| formula | symmetry | functional | bulk elastic modulus [GPa] |
|---|---|---|---|
| Cd₃ZnHg₂O₆ | #12 | GGA-PBEsol | 56 |
| CdHg₅Se₆ | #157 | PET-OMAD-S+D3(BJ) (machine-learned potential) | 55 |